{"formula": "GaAgMg2Ba(100)", "sg": "I4mm, No. 107", "case": "4.7 Å film", "xc": "vdW-DF2", "work function [eV]": 3.07}
{"formula": "Ag2RhMg6", "sg": "P-3m1, No. 164", "case": "neutral O_i, 36-atom cell", "xc": "DFT-r2SCAN", "electronic DOS in a window of about ±0.4 eV centered on the Fermi energy [states/eV per atom]": 0.334}
{"formula": "hafnium digermanide", "sg": "P3212, No. 153", "case": "Zr_Hf, 1 in 9", "xc": "DFT-PBEsol", "electronic DOS in a window of about ±0.4 eV centered on the Fermi energy [states/eV per atom]": 0.369}
{"formula": "SrMg2P2O8", "sg": "P-3", "xc": "DFT-HSE06", "lattice parameter a [Å]": 5.238, "c [Å]": 7.868, "D_calc [g cm⁻³]": 2.897, "average nearest-neighbor distance ⟨dNN⟩ [Å]": 1.666, "minimum nearest-neighbour distance [Å]": 1.507}
{"formula": "Ba8Te2SeSI4", "sg": "Immm, No. 71", "xc": "SG4", "remark": "doubtful: it includes the strain energy of another functional's geometry", "ΔE_mix vs. Cmmm Ba4TeSI2 and Cmmm Ba4TeSeI2 [meV per atom]": 0.450}
{"formula": "kapellasite (H6Cu3ZnO6Cl2)", "case": "neutral Zn_Cu, 36-atom cell, from the pure elements", "xc": "DFT-HSE06", "remark": "doubtful: it includes the strain energy of another functional's geometry", "formation energy E_f [eV]": -1.40}
{"formula": "Cu2PtRh(11-20)", "sg": "R3m, No. 160", "case": "6.6 Å film", "xc": "r2SCAN+SOC", "remark": "doubtful: it includes the strain energy of another functional's geometry", "E_surf [J/m2]": 2.10}
{"formula": "PuGa3", "sg": "P63/mmc", "case": "Pb substituting for Ga, 1 in 18", "xc": "DFT-PBEsol", "remark": "not the ground state", "electronic DOS in a window of about ±0.4 eV centered on the Fermi energy [states/eV per atom]": 1.775, "spin polarization near EF [%]": 76.78, "total magnetic moment per cell [μB]": 32.13}
{"formula": "CsBrF", "sg": "I4/mmm", "xc": "SevenNet-l3i5 (machine-learned potential)", "shear modulus (VRH average) [GPa]": 5.71, "modulus of elasticity (Hill average) [GPa]": 14.95, "c11 [GPa]": 18.54, "c12 [GPa]": 7.36, "c13 [GPa]": 9.26, "c33 [GPa]": 34.66}
{"formula": "RuCo3Ni", "sg": "Cmcm, No. 63", "xc": "DFT-r2SCAN", "electronic DOS in a window of about ±0.4 eV centered on the Fermi energy [states/eV per atom]": 1.023, "spin polarization near EF [%]": -37.06, "maximum spin magnetic moment on a single atom [μB]": 1.927}
{"formula": "Ag5Pt", "sg": "P4/mmm, No. 123", "case": "neutral Va_Ag (site 2 of 3), 24-atom cell", "xc": "DFT-PBEsol", "electronic DOS in a window of about ±0.4 eV centered on the Fermi energy [states/eV per atom]": 0.394}
{"formula": "Co2AlSi", "sg": "Fm-3m", "xc": "WC", "magnetic moment per atom [μB per atom]": 0.27}
{"formula": "MgHf2Zr", "sg": "P4mm", "case": "(110) surface, 8.8 Å film", "xc": "DFT-PBEsol", "calculated band gap [eV]": 0.00}
{"formula": "GaAlS3", "sg": "P1", "xc": "DFT-PBEsol", "remark": "doubtful: it relaxed to a cell whose proportions differ from the given one's by over 8%", "calculated largest spacing between adjacent energy levels near the Fermi level [eV]": 1.254, "calculated energy gap between occupied and unoccupied states [eV]": 1.254}
{"formula": "Mo2Si3C5(010)", "sg": "Imm2, No. 44", "case": "22.9 Å film", "xc": "DFT-HSE06", "calculated band gap [eV]": 0.00}
{"formula": "CmCdO2", "sg": "P4/mmm, No. 123", "xc": "LDA+U+SOC", "magnetic moment per atom [μB per atom]": 1.67}
{"formula": "ZrNi2Si2", "sg": "I4/mmm", "xc": "vdW-DF3-opt1", "electronic DOS in a window of about ±0.4 eV centered on the Fermi energy [states/eV per atom]": 0.609}
{"formula": "Fe6MnCo2", "sg": "R-3", "xc": "DFT-PBEsol", "ΔE_mix vs. P-3m1 Fe2Co and P-3m1 Fe2Mn [meV per atom]": 9.703, "VRH Poisson's ratio": 0.290, "polycrystalline P-wave velocity [km/s]": 6.408, "shear sound speed (polycrystalline) [km/s]": 3.486, "θD from the mean sound velocity [K]": 521.7}
{"formula": "InGaS3", "sg": "P61", "case": "Cd substituting for In, 1 in 6", "xc": "PBEsol+D3(BJ)", "total magnetic moment per cell [μB]": 1, "maximum spin magnetic moment on a single atom [μB]": 0.261}
{"formula": "Al2Ir3Mo(110)", "sg": "P4/mmm, No. 123", "case": "12.2 Å film", "xc": "r2SCAN+SOC", "work function [eV]": 4.83}
{"formula": "Bi2Pt7CaP2", "sg": "I4/mmm, No. 139", "case": "Co_Pt (12-fold site), 1 in 14", "xc": "DFT-r2SCAN", "lattice parameter a [Å]": 3.985, "c [Å]": 29.28, "average bond length at the dopant site (12 nearest neighbors) [Å]": 2.890, "relative change in volume per atom [%]": -0.354}
{"formula": "MnFeB2", "sg": "Amm2", "case": "(010) surface, 8.7 Å film", "xc": "DFT (LDA)", "work function [eV]": 4.36}
{"formula": "Bi9La2Sr", "sg": "P4/mmm, No. 123", "xc": "r2SCAN+SOC", "electronic DOS in a window of about ±0.4 eV centered on the Fermi energy [states/eV per atom]": 0.621}
{"formula": "Au2RuY3", "sg": "P4/mmm, No. 123", "xc": "DFT-r2SCAN", "lattice parameter a [Å]": 3.500, "c [Å]": 10.70, "D_calc [g cm⁻³]": 9.652, "average nearest-neighbor distance ⟨dNN⟩ [Å]": 3.026, "minimum nearest-neighbour distance [Å]": 2.971}